Compound	Case	Theory	Remark	Energy relative to 0.5 rock-salt MgO + 0.5 rock-salt CaO [meV per formula unit]
a (001) superlattice of rock-salt MgO and CaO	2 and 2 cation planes in turn, stress-free	PBEsol	not checked against measurements	194.4